At the r2SCAN+rVV10 level, Cs3Ce2TbS6 (space group C2/m) (remark: 4f levels left out) shows a calculated direct gap Eg^dir of 0.68 eV.
At the r2SCAN+U level, Cu2FeTi3P6O24 (space group P1) shows a P–O nearest-neighbor distance of 1.51 Å, a Ti–O nearest-neighbor distance of 1.86 Å, a Fe–O nearest-neighbor distance of 1.92 Å and a Cu–O nearest-neighbor distance of 1.95 Å.
According to r2SCAN, AlCr2Si3 (space group P4mm) has a logarithmic derivative of the magnetic moment with respect to volume of 1.44 and a bulk modulus of 188 GPa.
According to r2SCAN+rVV10, BiK9P4S16 (space group P2_12_12) has an electron occupation of the 3p subshell per sulfur atom of 4.8 and a normalized first moment of the occupied S 3p projected density of states about the VBM of -2.00 eV.
According to r2SCAN, Na3Y(BO3)2 (space group P21/c) has a hole effective mass at 11° from the a axis of 17 m₀ and a hole effective mass at 11° from the normal to the ab plane of 19 m₀.
According to r2SCAN, Ag3LaCa (space group Cmcm) has a perceptual lightness L* of 84, a CIE a* of 0.00, a b* (CIELAB color) of 7 and a C* of 7.
According to r2SCAN+rVV10, Ba4Zn3 (space group I4/mmm) has a ρλ along the worst axis of 61.7 ×10⁻¹⁶ Ω m².
At the r2SCAN level, Ga6Pt4Y (space group P-6m2) shows a spectral reflectance R(λ) at 450 nm of 49 %, a spectral reflectance R(λ) at 550 nm of 63 %, a spectral reflectance R(λ) at 633 nm of 67 % and a spectral reflectance R(λ) at 650 nm of 67 %.
According to r2SCAN, Ho2SbO2 (space group I4/mmm) has an electron occupation of the 2p subshell per oxygen atom of 4.8 and an occupied O 2p band centre relative to EF of -4.62 eV.
According to r2SCAN, Ni12SiB5 (space group Immm) has a nearest-neighbour B–B distance of 1.79 Å, a Ni–B nearest-neighbor distance of 1.98 Å and a Ni–Si nearest-neighbor distance of 2.34 Å.
According to r2SCAN+rVV10, ErSmRb2S4 (space group P2/m) has a mean atomic volume of 27 Å³/atom.
At the r2SCAN level, Ir3ZrB4 (space group P6_3/m) shows an electric field gradient Vzz at Zr of 0.89 ×10²¹ V/m², a Zr quadrupolar asymmetry parameter ηQ of 0.00, a Zr NQCC (absolute value) of 3.80 MHz and a highest-frequency Zr NQR line of 1.14 MHz.